Relaxed structures from a DFT study of these cases:
- a 2-atom Mg cluster on Pt(111)
- a single Mg adatom on Pt(111)
- a 3-atom Mg cluster on Pt(111)
- a 4-atom Mg cluster on Pt(111)
- a 5-atom Mg cluster on Pt(111)
- a 6-atom Mg cluster on Pt(111)

They can include metastable forms and reference structures, such as a clean host or a free molecule. Learned potentials proposed many of the starting structures, and made any amorphous part.

A slab (MgPt64), relaxed in r2SCAN+rVV10 with the first 32 atoms held:
65
Lattice="11.1036 0 0 5.5518 9.616 0 0 0 25.3" pbc="T T F"
Pt 1.388 0.801 2
Pt 4.164 0.801 2
Pt 6.94 0.801 2
Pt 9.716 0.801 2
Pt 2.776 3.205 2
Pt 5.552 3.205 2
Pt 8.328 3.205 2
Pt 11.104 3.205 2
Pt 4.164 5.609 2
Pt 6.94 5.609 2
Pt 9.716 5.609 2
Pt 12.492 5.609 2
Pt 5.552 8.013 2
Pt 8.328 8.013 2
Pt 11.104 8.013 2
Pt 13.879 8.013 2
Pt 2.776 1.603 4.266
Pt 5.552 1.603 4.266
Pt 8.328 1.603 4.266
Pt 11.104 1.603 4.266
Pt 4.164 4.007 4.266
Pt 6.94 4.007 4.266
Pt 9.716 4.007 4.266
Pt 12.492 4.007 4.266
Pt 5.552 6.411 4.266
Pt 8.328 6.411 4.266
Pt 11.104 6.411 4.266
Pt 13.879 6.411 4.266
Pt 6.94 8.815 4.266
Pt 9.716 8.815 4.266
Pt 12.492 8.815 4.266
Pt 15.267 8.815 4.266
Pt 2.773 -0.001 6.506
Pt 5.549 0.001 6.509
Pt 8.326 0 6.506
Pt 1.39 2.406 6.511
Pt 4.165 2.409 6.515
Pt 6.933 2.409 6.516
Pt 9.709 2.406 6.511
Pt 2.78 4.808 6.515
Pt 5.548 4.807 6.542
Pt 8.317 4.807 6.516
Pt 11.101 4.807 6.506
Pt 4.164 7.205 6.516
Pt 6.933 7.205 6.516
Pt 9.711 7.21 6.509
Pt 12.491 7.211 6.509
Pt 5.55 9.611 6.511
Pt 1.374 0.799 8.794
Pt 4.144 0.787 8.792
Pt 6.937 0.786 8.792
Pt 9.707 0.798 8.795
Pt 5.542 3.139 8.83
Pt 2.759 3.197 8.8
Pt 8.325 3.196 8.8
Pt 11.093 3.197 8.794
Pt 4.1 5.637 8.83
Pt 6.981 5.635 8.828
Pt 9.717 5.603 8.792
Pt 12.468 5.602 8.792
Pt 5.541 8.018 8.8
Pt 8.321 8.021 8.792
Pt 11.091 8.008 8.79
Pt 13.863 8.021 8.792
Mg 5.543 4.805 10.75

A slab (MgPt64), relaxed in r2SCAN+rVV10 with the first 32 atoms held:
65
Lattice="11.1036 0 0 5.5518 9.616 0 0 0 25.3" pbc="T T F"
Pt 1.388 0.801 2
Pt 4.164 0.801 2
Pt 6.94 0.801 2
Pt 9.716 0.801 2
Pt 2.776 3.205 2
Pt 5.552 3.205 2
Pt 8.328 3.205 2
Pt 11.104 3.205 2
Pt 4.164 5.609 2
Pt 6.94 5.609 2
Pt 9.716 5.609 2
Pt 12.492 5.609 2
Pt 5.552 8.013 2
Pt 8.328 8.013 2
Pt 11.104 8.013 2
Pt 13.879 8.013 2
Pt 2.776 1.603 4.266
Pt 5.552 1.603 4.266
Pt 8.328 1.603 4.266
Pt 11.104 1.603 4.266
Pt 4.164 4.007 4.266
Pt 6.94 4.007 4.266
Pt 9.716 4.007 4.266
Pt 12.492 4.007 4.266
Pt 5.552 6.411 4.266
Pt 8.328 6.411 4.266
Pt 11.104 6.411 4.266
Pt 13.879 6.411 4.266
Pt 6.94 8.815 4.266
Pt 9.716 8.815 4.266
Pt 12.492 8.815 4.266
Pt 15.267 8.815 4.266
Pt 0.011 0.007 6.511
Pt 2.779 0.01 6.533
Pt 5.547 0.007 6.511
Pt 8.331 0.005 6.505
Pt 1.398 2.402 6.533
Pt 4.16 2.402 6.533
Pt 6.939 2.408 6.512
Pt 9.723 2.408 6.512
Pt 2.779 4.802 6.512
Pt 5.554 4.806 6.512
Pt 8.331 4.811 6.51
Pt 11.108 4.807 6.512
Pt 4.169 7.213 6.505
Pt 6.946 7.218 6.512
Pt 9.716 7.217 6.512
Pt 12.493 7.214 6.505
Pt 1.35 0.781 8.845
Pt 4.211 0.781 8.845
Pt 6.952 0.801 8.792
Pt 9.713 0.801 8.793
Pt 5.563 3.213 8.803
Pt 8.331 3.209 8.792
Pt 11.1 3.213 8.804
Pt 2.781 3.258 8.845
Pt 4.169 5.621 8.792
Pt 6.943 5.612 8.792
Pt 9.719 5.612 8.792
Pt 12.495 5.621 8.792
Pt 5.549 8.013 8.793
Pt 8.332 8.008 8.804
Pt 11.115 8.013 8.791
Pt 13.884 8.017 8.791
Mg 2.777 1.604 10.782

A slab (MgPt64), relaxed in RPBE with the first 32 atoms held:
65
Lattice="11.2939 0 0 5.6469 9.7808 0 0 0 25.7336" pbc="T T F"
Pt 1.412 0.815 2.034
Pt 4.235 0.815 2.034
Pt 7.059 0.815 2.034
Pt 9.883 0.815 2.034
Pt 2.824 3.26 2.034
Pt 5.647 3.26 2.034
Pt 8.471 3.26 2.034
Pt 11.294 3.26 2.034
Pt 4.235 5.705 2.034
Pt 7.059 5.705 2.034
Pt 9.883 5.705 2.034
Pt 12.706 5.705 2.034
Pt 5.647 8.15 2.034
Pt 8.471 8.15 2.034
Pt 11.294 8.15 2.034
Pt 14.117 8.15 2.034
Pt 2.824 1.631 4.339
Pt 5.647 1.631 4.339
Pt 8.471 1.631 4.339
Pt 11.294 1.631 4.339
Pt 4.235 4.076 4.339
Pt 7.059 4.076 4.339
Pt 9.883 4.076 4.339
Pt 12.706 4.076 4.339
Pt 5.647 6.521 4.339
Pt 8.471 6.521 4.339
Pt 11.294 6.521 4.339
Pt 14.117 6.521 4.339
Pt 7.059 8.966 4.339
Pt 9.883 8.966 4.339
Pt 12.706 8.966 4.339
Pt 15.529 8.966 4.339
Pt 2.821 -0.001 6.617
Pt 5.645 0.001 6.62
Pt 8.469 0 6.617
Pt 1.414 2.447 6.622
Pt 9.876 2.447 6.622
Pt 4.236 2.45 6.627
Pt 7.052 2.45 6.628
Pt 2.827 4.89 6.627
Pt 8.46 4.889 6.627
Pt 11.291 4.89 6.617
Pt 4.235 7.329 6.628
Pt 7.052 7.328 6.627
Pt 9.877 7.334 6.62
Pt 12.705 7.334 6.62
Pt 5.645 9.775 6.622
Pt 5.643 4.889 6.654
Pt 1.398 0.812 8.945
Pt 4.215 0.801 8.943
Pt 7.055 0.799 8.943
Pt 9.873 0.812 8.945
Pt 11.283 3.252 8.945
Pt 9.884 5.699 8.943
Pt 12.681 5.698 8.943
Pt 11.281 8.145 8.94
Pt 8.464 8.158 8.943
Pt 14.1 8.158 8.943
Pt 5.637 3.193 8.981
Pt 2.807 3.252 8.951
Pt 8.468 3.251 8.951
Pt 4.171 5.733 8.981
Pt 7.101 5.731 8.979
Pt 5.636 8.155 8.951
Mg 5.639 4.887 10.934

A slab (MgPt64), relaxed in PBEsol with the first 32 atoms held:
65
Lattice="11.0829 0 0 5.5415 9.5981 0 0 0 25.2529" pbc="T T F"
Pt 1.386 0.799 1.996
Pt 4.156 0.799 1.996
Pt 6.927 0.799 1.996
Pt 9.698 0.799 1.996
Pt 2.771 3.199 1.996
Pt 5.542 3.199 1.996
Pt 8.312 3.199 1.996
Pt 11.083 3.199 1.996
Pt 4.156 5.599 1.996
Pt 6.927 5.599 1.996
Pt 9.698 5.599 1.996
Pt 12.469 5.599 1.996
Pt 5.542 7.998 1.996
Pt 8.312 7.998 1.996
Pt 11.083 7.998 1.996
Pt 13.853 7.998 1.996
Pt 2.771 1.6 4.258
Pt 5.542 1.6 4.258
Pt 8.312 1.6 4.258
Pt 11.083 1.6 4.258
Pt 4.156 4 4.258
Pt 6.927 4 4.258
Pt 9.698 4 4.258
Pt 12.469 4 4.258
Pt 5.542 6.399 4.258
Pt 8.312 6.399 4.258
Pt 11.083 6.399 4.258
Pt 13.853 6.399 4.258
Pt 6.927 8.799 4.258
Pt 9.698 8.799 4.258
Pt 12.469 8.799 4.258
Pt 15.239 8.799 4.258
Pt 2.769 0.001 6.493
Pt 5.541 0.002 6.495
Pt 8.312 0 6.493
Pt 1.387 2.401 6.498
Pt 4.157 2.404 6.501
Pt 6.925 2.404 6.5
Pt 9.694 2.401 6.498
Pt 2.775 4.798 6.501
Pt 5.541 4.8 6.52
Pt 8.307 4.798 6.501
Pt 11.082 4.798 6.493
Pt 4.159 7.196 6.5
Pt 6.923 7.196 6.5
Pt 9.695 7.198 6.495
Pt 12.469 7.198 6.495
Pt 5.54 9.595 6.498
Pt 1.383 0.801 8.769
Pt 4.149 0.79 8.767
Pt 6.934 0.79 8.767
Pt 9.7 0.802 8.769
Pt 5.542 3.142 8.792
Pt 2.763 3.195 8.776
Pt 8.319 3.196 8.776
Pt 11.083 3.198 8.769
Pt 4.105 5.629 8.792
Pt 6.978 5.629 8.793
Pt 9.711 5.599 8.767
Pt 12.455 5.599 8.768
Pt 5.542 8.008 8.776
Pt 8.318 8.011 8.767
Pt 11.083 7.999 8.764
Pt 13.848 8.011 8.767
Mg 5.541 4.8 10.734

A slab (Mg2Pt64), relaxed in r2SCAN+rVV10 with the first 32 atoms held:
66
Lattice="11.1036 0 0 5.5518 9.616 0 0 0 25.3" pbc="T T F"
Pt 1.388 0.801 2
Pt 4.164 0.801 2
Pt 6.94 0.801 2
Pt 9.716 0.801 2
Pt 2.776 3.205 2
Pt 5.552 3.205 2
Pt 8.328 3.205 2
Pt 11.104 3.205 2
Pt 4.164 5.609 2
Pt 6.94 5.609 2
Pt 9.716 5.609 2
Pt 12.492 5.609 2
Pt 5.552 8.013 2
Pt 8.328 8.013 2
Pt 11.104 8.013 2
Pt 13.879 8.013 2
Pt 2.776 1.603 4.266
Pt 5.552 1.603 4.266
Pt 8.328 1.603 4.266
Pt 11.104 1.603 4.266
Pt 4.164 4.007 4.266
Pt 6.94 4.007 4.266
Pt 9.716 4.007 4.266
Pt 12.492 4.007 4.266
Pt 5.552 6.411 4.266
Pt 8.328 6.411 4.266
Pt 11.104 6.411 4.266
Pt 13.879 6.411 4.266
Pt 6.94 8.815 4.266
Pt 9.716 8.815 4.266
Pt 12.492 8.815 4.266
Pt 15.267 8.815 4.266
Pt 2.783 0.007 6.508
Pt 5.557 0.007 6.515
Pt 8.329 0.008 6.51
Pt 11.102 0.005 6.509
Pt 1.396 2.406 6.503
Pt 4.178 2.415 6.543
Pt 6.933 2.412 6.545
Pt 9.713 2.406 6.51
Pt 2.787 4.805 6.529
Pt 5.552 4.796 6.544
Pt 8.326 4.806 6.515
Pt 11.112 4.809 6.512
Pt 4.17 7.209 6.503
Pt 6.941 7.208 6.508
Pt 9.72 7.214 6.505
Pt 12.498 7.21 6.512
Pt 6.944 0.733 8.824
Pt 1.385 0.794 8.794
Pt 4.161 0.776 8.805
Pt 9.722 0.801 8.81
Pt 2.734 3.171 8.832
Pt 8.39 3.24 8.824
Pt 11.115 3.199 8.791
Pt 6.961 5.629 8.804
Pt 9.731 5.621 8.793
Pt 12.496 5.609 8.811
Pt 4.174 5.666 8.833
Pt 5.56 8.023 8.794
Pt 8.331 8.014 8.793
Pt 11.103 7.998 8.793
Pt 13.893 8.011 8.79
Pt 5.551 3.208 8.927
Mg 7.088 2.322 10.792
Mg 4.02 4.089 10.813

A slab (Mg2Pt64), relaxed in r2SCAN+rVV10 with the first 32 atoms held:
66
Lattice="11.1036 0 0 5.5518 9.616 0 0 0 25.3" pbc="T T F"
Pt 1.388 0.801 2
Pt 4.164 0.801 2
Pt 6.94 0.801 2
Pt 9.716 0.801 2
Pt 2.776 3.205 2
Pt 5.552 3.205 2
Pt 8.328 3.205 2
Pt 11.104 3.205 2
Pt 4.164 5.609 2
Pt 6.94 5.609 2
Pt 9.716 5.609 2
Pt 12.492 5.609 2
Pt 5.552 8.013 2
Pt 8.328 8.013 2
Pt 11.104 8.013 2
Pt 13.879 8.013 2
Pt 2.776 1.603 4.266
Pt 5.552 1.603 4.266
Pt 8.328 1.603 4.266
Pt 11.104 1.603 4.266
Pt 4.164 4.007 4.266
Pt 6.94 4.007 4.266
Pt 9.716 4.007 4.266
Pt 12.492 4.007 4.266
Pt 5.552 6.411 4.266
Pt 8.328 6.411 4.266
Pt 11.104 6.411 4.266
Pt 13.879 6.411 4.266
Pt 6.94 8.815 4.266
Pt 9.716 8.815 4.266
Pt 12.492 8.815 4.266
Pt 15.267 8.815 4.266
Pt 2.784 0.01 6.505
Pt 5.561 0 6.506
Pt 8.328 0 6.507
Pt 11.105 0.01 6.505
Pt 4.168 2.417 6.515
Pt 6.944 2.413 6.52
Pt 9.721 2.417 6.515
Pt 12.495 2.419 6.518
Pt 5.552 4.808 6.508
Pt 8.337 4.809 6.508
Pt 6.944 7.216 6.507
Pt 9.725 7.216 6.508
Pt 12.496 7.193 6.543
Pt 15.267 7.217 6.507
Pt 11.12 4.815 6.551
Pt 13.873 4.816 6.55
Pt 1.395 0.787 8.794
Pt 4.185 0.801 8.795
Pt 6.947 0.811 8.799
Pt 9.71 0.802 8.796
Pt 2.785 3.143 8.831
Pt 11.107 3.144 8.832
Pt 5.562 3.212 8.817
Pt 8.332 3.212 8.816
Pt 6.948 5.617 8.79
Pt 4.238 5.661 8.799
Pt 9.659 5.659 8.801
Pt 5.565 8.039 8.792
Pt 8.331 8.038 8.791
Pt 11.109 8.034 8.802
Pt 13.89 8.035 8.802
Pt 12.502 5.635 8.946
Mg 3.036 4.755 10.795
Mg 10.874 4.763 10.797

A slab (Mg2Pt64), relaxed in RPBE with the first 32 atoms held:
66
Lattice="11.2939 0 0 5.6469 9.7808 0 0 0 25.7336" pbc="T T F"
Pt 1.412 0.815 2.034
Pt 4.235 0.815 2.034
Pt 7.059 0.815 2.034
Pt 9.883 0.815 2.034
Pt 2.824 3.26 2.034
Pt 5.647 3.26 2.034
Pt 8.471 3.26 2.034
Pt 11.294 3.26 2.034
Pt 4.235 5.705 2.034
Pt 7.059 5.705 2.034
Pt 9.883 5.705 2.034
Pt 12.706 5.705 2.034
Pt 5.647 8.15 2.034
Pt 8.471 8.15 2.034
Pt 11.294 8.15 2.034
Pt 14.117 8.15 2.034
Pt 2.824 1.631 4.339
Pt 5.647 1.631 4.339
Pt 8.471 1.631 4.339
Pt 11.294 1.631 4.339
Pt 4.235 4.076 4.339
Pt 7.059 4.076 4.339
Pt 9.883 4.076 4.339
Pt 12.706 4.076 4.339
Pt 5.647 6.521 4.339
Pt 8.471 6.521 4.339
Pt 11.294 6.521 4.339
Pt 14.117 6.521 4.339
Pt 7.059 8.966 4.339
Pt 9.883 8.966 4.339
Pt 12.706 8.966 4.339
Pt 15.529 8.966 4.339
Pt 2.831 0.007 6.62
Pt 5.652 0.007 6.626
Pt 8.471 0.008 6.622
Pt 11.293 0.005 6.62
Pt 1.42 2.447 6.614
Pt 9.879 2.447 6.621
Pt 2.835 4.888 6.641
Pt 8.469 4.888 6.627
Pt 11.303 4.892 6.624
Pt 4.241 7.333 6.614
Pt 7.06 7.332 6.62
Pt 9.886 7.338 6.616
Pt 12.713 7.333 6.624
Pt 4.249 2.456 6.655
Pt 7.052 2.453 6.658
Pt 5.647 4.878 6.656
Pt 1.409 0.807 8.944
Pt 11.305 3.253 8.941
Pt 9.898 5.717 8.944
Pt 11.293 8.135 8.944
Pt 14.131 8.148 8.941
Pt 5.655 8.161 8.944
Pt 8.474 8.151 8.944
Pt 7.063 0.746 8.975
Pt 4.232 0.789 8.955
Pt 9.888 0.815 8.961
Pt 2.781 3.225 8.983
Pt 8.534 3.296 8.975
Pt 7.081 5.725 8.955
Pt 12.71 5.705 8.962
Pt 4.245 5.763 8.984
Pt 5.646 3.263 9.08
Mg 7.209 2.362 10.977
Mg 4.089 4.159 10.998

A slab (Mg2Pt64), relaxed in PBEsol with the first 32 atoms held:
66
Lattice="11.0829 0 0 5.5415 9.5981 0 0 0 25.2529" pbc="T T F"
Pt 1.386 0.799 1.996
Pt 4.156 0.799 1.996
Pt 6.927 0.799 1.996
Pt 9.698 0.799 1.996
Pt 2.771 3.199 1.996
Pt 5.542 3.199 1.996
Pt 8.312 3.199 1.996
Pt 11.083 3.199 1.996
Pt 4.156 5.599 1.996
Pt 6.927 5.599 1.996
Pt 9.698 5.599 1.996
Pt 12.469 5.599 1.996
Pt 5.542 7.998 1.996
Pt 8.312 7.998 1.996
Pt 11.083 7.998 1.996
Pt 13.853 7.998 1.996
Pt 2.771 1.6 4.258
Pt 5.542 1.6 4.258
Pt 8.312 1.6 4.258
Pt 11.083 1.6 4.258
Pt 4.156 4 4.258
Pt 6.927 4 4.258
Pt 9.698 4 4.258
Pt 12.469 4 4.258
Pt 5.542 6.399 4.258
Pt 8.312 6.399 4.258
Pt 11.083 6.399 4.258
Pt 13.853 6.399 4.258
Pt 6.927 8.799 4.258
Pt 9.698 8.799 4.258
Pt 12.469 8.799 4.258
Pt 15.239 8.799 4.258
Pt 2.772 0.003 6.496
Pt 5.54 0.003 6.5
Pt 8.31 0.004 6.496
Pt 11.079 0.002 6.496
Pt 1.387 2.398 6.488
Pt 4.165 2.405 6.522
Pt 6.92 2.403 6.523
Pt 9.693 2.398 6.496
Pt 2.777 4.795 6.51
Pt 5.541 4.789 6.522
Pt 8.309 4.798 6.5
Pt 11.087 4.798 6.499
Pt 4.157 7.197 6.488
Pt 6.924 7.195 6.496
Pt 9.697 7.198 6.491
Pt 12.471 7.195 6.499
Pt 6.927 0.734 8.789
Pt 1.38 0.791 8.769
Pt 4.15 0.776 8.782
Pt 9.7 0.798 8.785
Pt 2.729 3.166 8.795
Pt 8.37 3.233 8.789
Pt 11.091 3.193 8.767
Pt 6.946 5.617 8.782
Pt 9.711 5.611 8.769
Pt 12.471 5.598 8.785
Pt 4.165 5.653 8.795
Pt 5.548 8.008 8.769
Pt 8.314 7.998 8.769
Pt 11.08 7.982 8.769
Pt 13.863 7.995 8.767
Pt 5.539 3.201 8.873
Mg 7.061 2.323 10.771
Mg 4.022 4.077 10.79

A slab (Mg3Pt64), relaxed in r2SCAN+rVV10 with the first 32 atoms held:
67
Lattice="11.1036 0 0 5.5518 9.616 0 0 0 25.3" pbc="T T F"
Pt 1.388 0.801 2
Pt 4.164 0.801 2
Pt 6.94 0.801 2
Pt 9.716 0.801 2
Pt 2.776 3.205 2
Pt 5.552 3.205 2
Pt 8.328 3.205 2
Pt 11.104 3.205 2
Pt 4.164 5.609 2
Pt 6.94 5.609 2
Pt 9.716 5.609 2
Pt 12.492 5.609 2
Pt 5.552 8.013 2
Pt 8.328 8.013 2
Pt 11.104 8.013 2
Pt 13.879 8.013 2
Pt 2.776 1.603 4.266
Pt 5.552 1.603 4.266
Pt 8.328 1.603 4.266
Pt 11.104 1.603 4.266
Pt 4.164 4.007 4.266
Pt 6.94 4.007 4.266
Pt 9.716 4.007 4.266
Pt 12.492 4.007 4.266
Pt 5.552 6.411 4.266
Pt 8.328 6.411 4.266
Pt 11.104 6.411 4.266
Pt 13.879 6.411 4.266
Pt 6.94 8.815 4.266
Pt 9.716 8.815 4.266
Pt 12.492 8.815 4.266
Pt 15.267 8.815 4.266
Pt 8.326 0.008 6.509
Pt 11.103 0.007 6.509
Pt 4.162 2.407 6.511
Pt 6.947 2.409 6.523
Pt 12.481 2.409 6.523
Pt 5.557 4.803 6.509
Pt 13.871 4.803 6.509
Pt 6.945 7.208 6.509
Pt 9.714 7.202 6.523
Pt 12.483 7.208 6.509
Pt 15.266 7.212 6.506
Pt 8.324 9.614 6.512
Pt 11.105 9.614 6.511
Pt 9.714 2.415 6.559
Pt 8.336 4.802 6.559
Pt 11.091 4.801 6.559
Pt 9.713 0.726 8.818
Pt 1.394 0.792 8.81
Pt 4.16 0.8 8.797
Pt 6.926 0.793 8.809
Pt 2.784 3.197 8.809
Pt 5.537 3.199 8.809
Pt 4.159 5.601 8.792
Pt 6.872 5.646 8.818
Pt 12.55 5.644 8.818
Pt 5.551 8.014 8.792
Pt 8.322 8.024 8.81
Pt 11.1 8.025 8.809
Pt 13.869 8.014 8.792
Pt 8.289 3.184 8.901
Pt 11.136 3.183 8.902
Pt 9.712 5.649 8.902
Mg 9.713 2.184 10.863
Mg 8.135 4.917 10.863
Mg 11.289 4.916 10.864

A slab (Mg3Pt64), relaxed in r2SCAN+rVV10 with the first 32 atoms held:
67
Lattice="11.1036 0 0 5.5518 9.616 0 0 0 25.3" pbc="T T F"
Pt 1.388 0.801 2
Pt 4.164 0.801 2
Pt 6.94 0.801 2
Pt 9.716 0.801 2
Pt 2.776 3.205 2
Pt 5.552 3.205 2
Pt 8.328 3.205 2
Pt 11.104 3.205 2
Pt 4.164 5.609 2
Pt 6.94 5.609 2
Pt 9.716 5.609 2
Pt 12.492 5.609 2
Pt 5.552 8.013 2
Pt 8.328 8.013 2
Pt 11.104 8.013 2
Pt 13.879 8.013 2
Pt 2.776 1.603 4.266
Pt 5.552 1.603 4.266
Pt 8.328 1.603 4.266
Pt 11.104 1.603 4.266
Pt 4.164 4.007 4.266
Pt 6.94 4.007 4.266
Pt 9.716 4.007 4.266
Pt 12.492 4.007 4.266
Pt 5.552 6.411 4.266
Pt 8.328 6.411 4.266
Pt 11.104 6.411 4.266
Pt 13.879 6.411 4.266
Pt 6.94 8.815 4.266
Pt 9.716 8.815 4.266
Pt 12.492 8.815 4.266
Pt 15.267 8.815 4.266
Pt 1.39 2.397 6.509
Pt 4.163 2.398 6.498
Pt 6.936 2.397 6.509
Pt 9.715 2.401 6.502
Pt 2.78 4.812 6.516
Pt 5.546 4.812 6.516
Pt 8.326 4.812 6.514
Pt 11.103 4.812 6.513
Pt 4.162 7.207 6.518
Pt 6.943 7.209 6.534
Pt 12.485 7.209 6.534
Pt 5.555 9.606 6.517
Pt 8.33 9.601 6.537
Pt 11.098 9.601 6.538
Pt 13.873 9.605 6.517
Pt 9.714 7.217 6.555
Pt 1.372 0.806 8.81
Pt 4.159 0.848 8.83
Pt 6.946 0.805 8.81
Pt 9.711 0.806 8.797
Pt 2.78 3.19 8.795
Pt 5.542 3.191 8.795
Pt 8.329 3.179 8.797
Pt 11.096 3.179 8.797
Pt 6.939 5.527 8.825
Pt 12.489 5.527 8.824
Pt 4.163 5.596 8.834
Pt 9.714 5.561 8.814
Pt 5.511 8.03 8.83
Pt 13.914 8.029 8.83
Pt 8.32 8.002 8.896
Pt 11.105 8.001 8.896
Mg 6.833 7.108 10.799
Mg 12.594 7.106 10.798
Mg 9.713 8.934 10.859

A slab (Mg3Pt64), relaxed in RPBE with the first 32 atoms held:
67
Lattice="11.2939 0 0 5.6469 9.7808 0 0 0 25.7336" pbc="T T F"
Pt 1.412 0.815 2.034
Pt 4.235 0.815 2.034
Pt 7.059 0.815 2.034
Pt 9.883 0.815 2.034
Pt 2.824 3.26 2.034
Pt 5.647 3.26 2.034
Pt 8.471 3.26 2.034
Pt 11.294 3.26 2.034
Pt 4.235 5.705 2.034
Pt 7.059 5.705 2.034
Pt 9.883 5.705 2.034
Pt 12.706 5.705 2.034
Pt 5.647 8.15 2.034
Pt 8.471 8.15 2.034
Pt 11.294 8.15 2.034
Pt 14.117 8.15 2.034
Pt 2.824 1.631 4.339
Pt 5.647 1.631 4.339
Pt 8.471 1.631 4.339
Pt 11.294 1.631 4.339
Pt 4.235 4.076 4.339
Pt 7.059 4.076 4.339
Pt 9.883 4.076 4.339
Pt 12.706 4.076 4.339
Pt 5.647 6.521 4.339
Pt 8.471 6.521 4.339
Pt 11.294 6.521 4.339
Pt 14.117 6.521 4.339
Pt 7.059 8.966 4.339
Pt 9.883 8.966 4.339
Pt 12.706 8.966 4.339
Pt 15.529 8.966 4.339
Pt 2.821 -0.001 6.616
Pt 5.65 -0.001 6.616
Pt 8.47 0.01 6.616
Pt 11.294 0.01 6.616
Pt 4.235 2.449 6.616
Pt 7.067 2.45 6.626
Pt 12.698 2.45 6.627
Pt 5.654 4.886 6.616
Pt 14.11 4.886 6.616
Pt 4.235 7.336 6.612
Pt 7.067 7.332 6.616
Pt 9.882 7.327 6.627
Pt 12.697 7.332 6.616
Pt 9.882 2.458 6.664
Pt 8.481 4.885 6.664
Pt 11.284 4.885 6.664
Pt 4.235 0.816 8.936
Pt 4.236 5.703 8.933
Pt 5.651 8.154 8.933
Pt 14.116 8.153 8.934
Pt 9.882 0.738 8.968
Pt 1.424 0.807 8.95
Pt 7.047 0.806 8.95
Pt 8.427 3.236 9.039
Pt 11.337 3.236 9.039
Pt 2.838 3.256 8.95
Pt 5.632 3.256 8.95
Pt 6.991 5.745 8.968
Pt 12.774 5.746 8.968
Pt 9.882 5.756 9.039
Pt 8.469 8.167 8.95
Pt 11.297 8.166 8.95
Mg 9.882 2.243 11.041
Mg 8.295 4.993 11.041
Mg 11.47 4.993 11.041

A slab (Mg3Pt64), relaxed in PBEsol with the first 32 atoms held:
67
Lattice="11.0829 0 0 5.5415 9.5981 0 0 0 25.2529" pbc="T T F"
Pt 1.386 0.799 1.996
Pt 4.156 0.799 1.996
Pt 6.927 0.799 1.996
Pt 9.698 0.799 1.996
Pt 2.771 3.199 1.996
Pt 5.542 3.199 1.996
Pt 8.312 3.199 1.996
Pt 11.083 3.199 1.996
Pt 4.156 5.599 1.996
Pt 6.927 5.599 1.996
Pt 9.698 5.599 1.996
Pt 12.469 5.599 1.996
Pt 5.542 7.998 1.996
Pt 8.312 7.998 1.996
Pt 11.083 7.998 1.996
Pt 13.853 7.998 1.996
Pt 2.771 1.6 4.258
Pt 5.542 1.6 4.258
Pt 8.312 1.6 4.258
Pt 11.083 1.6 4.258
Pt 4.156 4 4.258
Pt 6.927 4 4.258
Pt 9.698 4 4.258
Pt 12.469 4 4.258
Pt 5.542 6.399 4.258
Pt 8.312 6.399 4.258
Pt 11.083 6.399 4.258
Pt 13.853 6.399 4.258
Pt 6.927 8.799 4.258
Pt 9.698 8.799 4.258
Pt 12.469 8.799 4.258
Pt 15.239 8.799 4.258
Pt 0.004 0.008 6.493
Pt 2.771 0.001 6.498
Pt 5.542 0.001 6.498
Pt 8.309 0.007 6.494
Pt 4.157 2.401 6.498
Pt 6.932 2.403 6.506
Pt 9.698 2.41 6.534
Pt 12.464 2.403 6.506
Pt 2.768 4.793 6.493
Pt 5.546 4.793 6.493
Pt 8.321 4.795 6.534
Pt 11.076 4.796 6.534
Pt 4.157 7.199 6.492
Pt 6.935 7.199 6.493
Pt 9.698 7.194 6.506
Pt 12.461 7.199 6.494
Pt 9.699 0.73 8.781
Pt 1.397 0.794 8.783
Pt 4.157 0.801 8.773
Pt 6.918 0.793 8.783
Pt 2.784 3.196 8.783
Pt 5.53 3.196 8.783
Pt 4.158 5.598 8.765
Pt 6.866 5.636 8.781
Pt 12.532 5.636 8.781
Pt 5.546 8.002 8.765
Pt 8.312 8.013 8.783
Pt 11.086 8.012 8.783
Pt 13.853 8.002 8.765
Pt 8.278 3.181 8.855
Pt 11.119 3.181 8.855
Pt 9.699 5.64 8.854
Mg 9.699 2.185 10.839
Mg 8.126 4.909 10.839
Mg 11.272 4.909 10.839

A slab (Mg4Pt64), relaxed in r2SCAN+rVV10 with the first 32 atoms held:
68
Lattice="11.1036 0 0 5.5518 9.616 0 0 0 25.3" pbc="T T F"
Pt 1.388 0.801 2
Pt 4.164 0.801 2
Pt 6.94 0.801 2
Pt 9.716 0.801 2
Pt 2.776 3.205 2
Pt 5.552 3.205 2
Pt 8.328 3.205 2
Pt 11.104 3.205 2
Pt 4.164 5.609 2
Pt 6.94 5.609 2
Pt 9.716 5.609 2
Pt 12.492 5.609 2
Pt 5.552 8.013 2
Pt 8.328 8.013 2
Pt 11.104 8.013 2
Pt 13.879 8.013 2
Pt 2.776 1.603 4.266
Pt 5.552 1.603 4.266
Pt 8.328 1.603 4.266
Pt 11.104 1.603 4.266
Pt 4.164 4.007 4.266
Pt 6.94 4.007 4.266
Pt 9.716 4.007 4.266
Pt 12.492 4.007 4.266
Pt 5.552 6.411 4.266
Pt 8.328 6.411 4.266
Pt 11.104 6.411 4.266
Pt 13.879 6.411 4.266
Pt 6.94 8.815 4.266
Pt 9.716 8.815 4.266
Pt 12.492 8.815 4.266
Pt 15.267 8.815 4.266
Pt 1.388 2.4 6.512
Pt 4.158 2.398 6.504
Pt 6.94 2.397 6.516
Pt 9.718 2.405 6.506
Pt 5.543 4.805 6.508
Pt 8.331 4.806 6.513
Pt 11.106 4.812 6.549
Pt 13.868 4.812 6.535
Pt 4.166 7.203 6.512
Pt 6.946 7.205 6.531
Pt 12.486 7.197 6.545
Pt 5.558 9.604 6.516
Pt 8.336 9.603 6.532
Pt 11.101 9.605 6.53
Pt 13.871 9.608 6.51
Pt 9.718 7.208 6.559
Pt 1.385 0.795 8.808
Pt 4.167 0.84 8.849
Pt 6.948 0.803 8.822
Pt 9.708 0.797 8.793
Pt 11.102 3.128 8.822
Pt 2.781 3.188 8.806
Pt 5.538 3.184 8.799
Pt 8.326 3.176 8.812
Pt 6.925 5.522 8.816
Pt 4.167 5.593 8.824
Pt 5.518 8.024 8.834
Pt 13.929 8.035 8.813
Pt 9.66 5.599 8.857
Pt 12.509 5.577 8.921
Pt 8.316 8.016 8.885
Pt 11.114 8.016 8.883
Mg 10.982 4.641 10.83
Mg 6.859 7.094 10.798
Mg 12.661 7.317 10.862
Mg 9.716 8.88 10.873
